DFT results

## Mg1 O2 Zn1 in P6̄m2, -3% (0001) biaxial strain
optB88-vdW results
volume: 11.1 Å³ per atom

## Ni1 Ru1 in P3̄m1
PET-OMat-S (machine-learned potential) results
formation energy: 0.11 eV atom⁻¹

## fcc Pt
DFT (r2SCAN) results
bulk modulus K: 273 GPa
experimental value: bulk modulus = 278.3 GPa (298 K, isothermal)

## hexagonal CdTe
DFT (LDA) results
bulk modulus K: 45 GPa
experimental value: CdTe (phase not stated): bulk modulus = 42.4 GPa (298 K, adiabatic, from measured elastic constants)